## third transition state in the aqueous cleavage of the Hf-O bond of HfF3-OSi(OH)3 (a cluster model of a silicate of Hf) by HF, 3 further explicit waters, etchant at 1 mol/L, a path on which the metal first binds the new group; at this point: Hf-O breaks
ωB97M-V/SMD//B3LYP-D4 results
WBI(Hf–O_leaving): 0.13
intrinsic atomic orbital partial charge on the central hafnium atom: 1.90 e
leaving O atom charge (IAO): -0.90 e

## entrance-channel complex of the gas-phase WH(CH3)5 + AlH3 → WH2(CH3)4 + AlH2(CH3) exchange reaction, singlet
PW6B95-D3(BJ)//ωB97X-D3(BJ) results
remark: not checked against measurements
enthalpy change from the free reactants at 298 K: -140.9 kJ mol⁻¹

## amorphous InGaZnO4 of low density (4.75 g/cm³), O atom (neighbours Ga at 1.85 Å (which has 4 O), In at 2.10 Å (6 O), In at 2.18 Å (3 O); 3.72 Å from the defect) at an O vacancy holding one H (charge 0; as H on metal; the missing O was bonded to 1 In, 1 Ga and 1 Zn; nearest metals In at 2.1 Å, Zn at 2.1 Å, Ga at 3.0 Å, Ga at 3.5 Å and Zn at 3.7 Å)
LAK on r²SCAN geometries results
remark: not checked against measurements; a learned potential made the glass; this form is never the stable one in HSE06
¹⁷O isotropic hyperfine coupling constant: -74.7 MHz
principal ¹⁷O HFCC (smallest in magnitude): -64.4 MHz
¹⁷O hyperfine principal value (intermediate in magnitude): -64.6 MHz
principal ¹⁷O HFCC (largest in magnitude): -95.2 MHz

## wurtzite GaN (P6_3mc), (Mn_Ga + Va_N) complex, net spin 3 μB at charge +2 and 4 μB at charge +1
HISS results
remark: a lower electronic state was found; such values missed their lab check
0 K emission peak width (FWHM) for capture of a CBM electron by the +2 charge state: 0.49 eV

## reaction H3PO4 + Zr(OH)3(OZrF2(OH)) → ZrF2(OH)(OP(O)(OH)2) + Zr(OH)4 in water, undissociated molecules at 1 mol/L in pure water, no explicit solvent
ωB97M-V/C-PCM//B3LYP-D4 results
remark: checked against only a few measurements
ΔG at 25 °C: -8.1 kJ mol⁻¹

## nitrogen dangling bond with three Ga neighbours plus an added H atom, near the interface of a HfO2 on GaN(0001) stack, 1.2 Å into the GaN from interface 2, the N face, (000-1), of GaN against HfO2
r2SCAN results
remark: one site in one model; shallow levels aren't counted; a lower structure may be missing
q (E_VBM ≤ EF ≤ E_CBM, GaN): 0.00 e

## the gas-phase oxidative addition IrCl3 + CH3OH → IrH(CH3O)Cl3
ωB97X-D3(BJ) results
Hirshfeld charge of Ir in the first reactant: 0.28 e
r(O-H) for the reacting bond of reactant 2: 0.96 angstrom
O–H Mayer bond order in the second reactant (reacting bond): 0.98
q(O) (Hirshfeld, second reactant): -0.26 e

## the gas-phase ligand exchange GeH3CH3 + Al(CH3)3 → GeH2(CH3)2 + AlH(CH3)2
transition-state theory with Eckart tunneling on PBE0-D3(BJ)//ωB97X-D3(BJ) results
remark: not checked against measurements
common logarithm of the high-pressure limiting rate coefficient in cm³ molecule⁻¹ s⁻¹ at 100 °C: -27.9
common logarithm of the high-pressure limiting rate coefficient in cm³ molecule⁻¹ s⁻¹ at 200 °C: -25.1
common logarithm of the high-pressure limiting rate coefficient in cm³ molecule⁻¹ s⁻¹ at 300 °C: -23.2
common logarithm of the high-pressure limiting rate coefficient in cm³ molecule⁻¹ s⁻¹ at 400 °C: -21.8

## elementary step *N2H4 → 2 *NH2 on Ir(211) in the presence of 1.8 preadsorbed CH2CHCH2 species per nm², 1.09 nm² cell
optB88-vdW//rev-vdW-DF2 results
remark: not checked against measurements
ΔE_rxn (species adsorbed separately): -2.55 eV

## gaseous Ge(NHMe)(NEtMe), name: (ethylmethylamido)(methylamido)germanium
binary-encounter-Bethe (BEB) theory on G0W0 levels//ωB97X-D3(BJ) results
remark: not checked against measurements
total electron impact ionisation cross-section at 70 eV: 21.2 Å²
total electron impact ionisation cross-section at 100 eV: 20.4 Å²
total electron impact ionisation cross-section at 200 eV: 15.9 Å²
total electron impact ionisation cross-section at 500 eV: 9.17 Å²
total electron impact ionisation cross-section at 1000 eV: 5.52 Å²

## wurtzite AlN, Os_Al defect, net spin 2 μB at charge -1 and 3 μB at charge -2
HISS results
remark: such values missed their lab check
effective phonon energy at charge -1, -1/-2 configuration coordinate: 13 meV
structural relaxation energy of the q = -2 state from the atomic positions of the q = -1 state: 1.40 eV
HR factor, q = -2, starting at the q = -1 geometry: 79
effective phonon energy at charge -2, -1/-2 configuration coordinate: 16 meV

## clean W(100) surface, one impact of a neutral 25 eV He atom, incident along the normal, on a line that passes 1.45 Å from W at the top and 1.70 Å from W at the top, slab at 0 K
RPBE on r²SCAN geometries results
remark: not checked against measurements; one trajectory, not a mean; too near zero to tell its sign
ΔE from the pre-impact slab and free projectile to the relaxed slab and everything that left it, at rest: -0.10 eV

## (0001) face of beta-Si3N4 bearing 6.0 NH2 and 6.0 NH species per square nanometre, C atom (in C8H20N3W; bonded to 3 H and C; one of 6 alike) of the adsorbed product of the step N-W(NtBu)2(NMe2)* + NH3 → N-W(NtBu)2(NH2)* + HNMe2 (earlier: W(NtBu)2(NMe2)2 binds at N-H and loses NMe2 as HNMe2), coverage 0.67 per nm²
PBEsol ΔSCF on r²SCAN+rVV10 geometries results
remark: not checked against measurements; the product may have lower forms
core-level C 1s binding-energy shift (relative to C bonded to 3 H and C in gaseous W(NtBu)2(NMe2)2): -0.95 eV

## 2H-WS2, N_S defect, net spin 1 μB at charge 0 and 0 μB at charge -1
DD-r²SCAN results
remark: depends on the cell's size; such values missed their lab check
vertical emission energy for radiative electron capture at charge state 0: 1.25 eV
vertical electron photoionization energy of the defect in charge state -1: 1.28 eV
vertical photoluminescence energy for hole capture at charge -1: 0.23 eV
Franck-Condon photoionization energy for hole release from charge 0: 0.26 eV

## ferroelectric o-phase (Pca21) ZrO2 (001) layer between two grounded Ti-terminated TiN (111) contacts, 8 cation planes thick, rock-salt TiN strained to fit the film, abrupt single-domain model, polarization counted from cubic fluorite, with 1/2 N added for each outermost cation at its top interface, polarized toward the top interface, at the interface that the polarization points toward
r²SCAN+rVV10 results
remark: not checked against measurements; the film reconstructed here
interlayer spacing between the last cation layer of the film and the first electrode layer: 2.69 angstrom
vertical buckling in the electrode's terminating layer at the interface: 0.24 angstrom
σ_Bader (electrode half next to the interface): 9.53 e/nm²
mean Bader charge on the outermost nitrogen atoms of the film: -1.84 e
mean Bader charge on the outermost oxygen atoms of the film: -1.38 e
maximum N–cation rumpling at the film's termination (positive for N outward): 1.36 angstrom

## B-Nb2O5 (C2/c), Rh_Nb defect, with the pure elements as reservoirs
rev-vdW-DF2 with HSE06 band edges results
remark: not checked against measurements
formation energy with the Fermi level at midgap: 8.33 eV
ground-state defect charge for EF − EV = Eg/2: -1 e

## a free-standing (001) film of 6 cation layers cut from monoclinic (P21/c) Hf0.5Zr0.5O2, Hf and Zr in alternate planes, 2×1 cell, bare, doped with 2 Ga for Hf and 1 O vacancy per 53 Å² cell, dopants in the middle layers
r²SCAN+rVV10 results
remark: not checked against measurements; the doped film is only metastable
mean Δ bond vector, doped vs undoped, cation layer 1 from the face with the higher undoped vacuum level: 0.25 angstrom
mean Δ bond vector, doped vs undoped, cation layer 2 from the face with the higher undoped vacuum level: 0.34 angstrom
mean Δ bond vector, doped vs undoped, cation layer 3 from the face with the higher undoped vacuum level: 0.53 angstrom
mean Δ bond vector, doped vs undoped, cation layer 4 from the face with the higher undoped vacuum level: 0.30 angstrom
mean Δ bond vector, doped vs undoped, cation layer 5 from the face with the higher undoped vacuum level: 0.09 angstrom
mean Δ bond vector, doped vs undoped, cation layer 6 from the face with the higher undoped vacuum level: 0.05 angstrom

## α-cristobalite SiO2(101) slab bearing 4.9 single silanols (≡Si-OH) per square nanometer of surface, band of the torsion of OH bonded to Si (one mode per cell) at the reacting site after the step O-Ru(C5H5)* + H2O + H2O → O-Ru(OH)* + CpH + H2O (earlier: RuCp2 binds at O-H and loses Cp as CpH), 1.6 nm² cell
PBEsol results
remark: such values missed their lab check in r2SCAN+rVV10; the product may have lower forms
harm. freq.: 898 1/cm

## Al substituting for Ta in a stack of amorphous Ta2O5 sandwiched between TiN(001) electrodes, with 5.2 nm⁻² of excess O, 2.8 Å from the electrode's outer plane at interface 1, at a site bonded to 1 N + 6 O, 8.6×10¹³ per cm²
PBEsol results
remark: one site in one model; includes a wider rearrangement of the stack; only its sign was checked against measurements
change in the barrier to electrons at the gate electrode (positive when the effective work function goes up): -0.03 eV

## reaction Cu(P(CH3)3)(acac)* → Cu(P(CH3)3)* + acac* on Al/Cu-terminated η2-CuAl(001) (axes b < c < a), acac: acetylacetonate
harmonic transition-state theory on rev-vdW-DF2 results
remark: this method missed its lab check on barriers
log10 of the forward rate coefficient in s⁻¹ at 200 °C: 9.2
log10 of the forward rate coefficient in s⁻¹ at 300 °C: 9.8
log10 of the forward rate coefficient in s⁻¹ at 400 °C: 10.2
log10 of the reverse reaction rate per site in s⁻¹ at unit coverages and 300 °C: 4.4
log₁₀ of the surface reaction probability per collision from the gas phase at 300 °C: 0.0

## amorphous Ta2O5 with 4.7 OH per nm², Ta atom (in C6H19N3OTa; bonded to 3 N and O, and to 2 O of the surface) of the adsorbed product of the step O-Ta(NMe2)4* + H2O → O-Ta(NMe2)3(OH)* + HNMe2 (earlier: Ta(NMe2)5 binds at O-H and loses NMe2 as HNMe2), coverage 0.79 per nm²
PBEsol ΔSCF on r²SCAN+rVV10 geometries results
remark: not checked against measurements; one small patch, and a learned potential made the glass; the surface is metastable, as it has a lower form; the product may have lower forms; less sure for a transition metal in a compound
ΔBE of Ta 4f7/2 vs. 5-fold N-coordinated Ta in gas-phase Ta(N(CH3)2)5: 0.37 eV

## (110) face of alpha-PdCl2, reaction Pd(Me2amd)2* → Pd vacancy + Pd(Me2amd)2(g) (Me2amd = N,N'-dimethylacetamidinate) at a top Pd atom (originally bonded to 4 Cl), 1.55 nm² cell
RPBE//r²SCAN+rVV10 results
remark: not checked against measurements
desorption energy of the etching product: 1.01 eV

## (2×1) Ge(100) with Br on every dimer atom, one each, etch step (*Ge)2(*GeBr)GeBr + Cl(g) → (*Ge)2GeBrCl + *GeBr• (Cl• breaking the Ge-Ge dimer bond), 1.28 nm² cell
r²SCAN+rVV10 results
remark: without the halogen atom's spin-orbit coupling
ΔZPE‡ (separated reactants → TS): 0.02 eV
ZPE correction to E_ads before reaction: 0.01 eV
reaction ZPE change, ΔZPE_rxn (product minus separated reactants): 0.03 eV

## tetragonal (P4mm) KNbO3(001) sandwiched between SrO-terminated SrMoO3(001) electrodes under short-circuit conditions, 17 cation planes thick, ending in NbO2, cubic perovskite SrMoO3 strained to fit the film, started as one domain, polarity named as it started, planes counted from the interface that the polarization points away from
r²SCAN+rVV10 results
remark: not checked against measurements; the film split into two opposed domains, so its polarization and field are only means
DOS at the Fermi level in cation layer 13: 0.66 per eV per cation
DOS at the Fermi level in cation layer 14: 0.0071 per eV per cation
DOS at the Fermi level in cation layer 15: 0.43 per eV per cation
DOS at the Fermi level in cation layer 16: 0.0046 per eV per cation
DOS at the Fermi level in cation layer 17: 0.38 per eV per cation

## wurtzite ZnO (P6_3mc), (S_O + S_O) complex, in its lowest form at each charge
HSE06 results
remark: the pair may not be bound; not checked against measurements
(+2/0) charge transition level above the VBM at -1.5% hydrostatic volume change: 0.552 eV
(+2/0) charge transition level above the VBM at +1.5% hydrostatic volume change: 0.615 eV
Fermi level above EV at which the stable charge state changes between +2 and 0, with -2% biaxial strain in the (001) plane: 0.602 eV
Fermi level above EV at which the stable charge state changes between +2 and 0, with +2% biaxial strain in the (001) plane: 0.599 eV
defect level E(+2/0) − Ev in the most stable orientation, uniaxially stressed along [100] to -1% strain: 0.605 eV
defect level E(+2/0) − Ev in the most stable orientation, uniaxially stressed along [100] to +1% strain: 0.586 eV

## hydroxylated monoclinic ZrO2 (001) facet with 7.5 μ-OH groups per nm², Hf atom (in C6H17HfN2O; bonded to 2 N and O, and to 3 O of the surface) of the adsorbed product of the step O-Hf(NEtMe)3* + H2O → O-Hf(NEtMe)2(OH)* + HNEtMe (earlier: Hf(NEtMe)4 binds at O-H and loses NEtMe as HNEtMe), coverage 0.93 per nm²
HSE06 ΔSCF on r²SCAN+rVV10 geometries results
remark: its lab check passed, but had no case like this; its calibration, in a metal, may not carry over; the product may have lower forms; less sure for a transition metal in a compound
BE(Hf 4f7/2) relative to E_vac of the surface prior to adsorption (single-line experimental calibration): 20.69 eV

## a-Ga-Zn-O (cation ratio Ga:Zn = 2:1), O atom (bonded to 2 Ga and 1 Zn; 2.85 Å from the defect) at an O vacancy (charge 0; the missing O was bonded to 2 Ga and 1 Zn; nearest metals Ga at 1.4 Å, Ga at 1.5 Å, Zn at 2.1 Å, Zn at 3.1 Å and Ga at 3.1 Å)
LAK on r²SCAN geometries results
remark: such values missed their lab check; a learned potential made the glass
¹⁷O quadrupolar coupling constant C_Q: 4.83 MHz

## hydroxylated α-Al2O3(0001), with 15.3 bridging OH per nm², reaction O-H* + Al(iBu)3 → O-Al(iBu)2* + isobutane (first ligand exchange), 1.37 nm² cell
r²SCAN+rVV10 results
remark: this method missed its lab check on barriers
barrier height ΔE‡ referenced to the adsorbed reactant state: 0.81 eV
TS energy relative to isolated reactants: -1.03 eV
activation barrier for the reverse reaction, starting from the adsorbed products: 2.31 eV
largest energy rise from any state to any later state along the reaction coordinate, including product desorption: 0.81 eV

## Si dangling bond (backed by three O) with added F near the interface of SiO2 on Si(001) under 1.5% biaxial tension, 3.6 Å into the amorphous SiO2 from interface 2
r2SCAN results
remark: one site in one model; the site was built around H, so may be tight; a lower structure may be missing; not checked against measurements
energy of the passivation reaction with respect to free F2 molecules, for a Fermi level at the center of the Si bandgap (negative values exothermic): -6.19 eV
reaction energy for passivation by HF with release of 1/2 H2 (EF at Si mid-gap, negative = exothermic): -3.37 eV

## subsurface Cl interstitial at the Ru(10-15) stepped surface, 1.0 Cl atoms/nm², most stable site 2.15 to 4.3 Å deep
rev-vdW-DF2 results
remark: metastable, as a structure with a displaced host atom lies over 1 eV lower
Cl z-coordinate relative to the top atoms of the clean slab (positive towards vacuum): -4.98 angstrom
Cl–Ru NN distance: 2.06 angstrom
AIM atomic charge q_Cl: -0.45 e

## amorphous oxide with a metal composition of In:Ga:Zn = 3:1:1, O atom (of those within 4 Å) whose 1s level changes most at an O vacancy (charge +2)
r²SCAN ΔSCF results
remark: not checked against measurements; a learned potential made the glass; some sites aren't minima in HSE06; some sites include a lasting rearrangement of the glass
1-sigma scatter of the oxygen 1s core-electron binding energy shift (ΔCEBE) across 34 sites: 0.36 eV

## GaAl3P4 (P-43m), W on Ga's site, an ordered alloy
DD-RSH-CAM results
W–P nearest-neighbour bond length for charge +1: 2.37 angstrom
W dopant offset from the lattice site at q = +1: 0.01 angstrom
W–P nearest-neighbour bond length for charge 0: 2.39 angstrom
W dopant offset from the lattice site at q = 0: 0.07 angstrom
W–P nearest-neighbour bond length for charge -1: 2.43 angstrom
W dopant offset from the lattice site at q = -1: 0.01 angstrom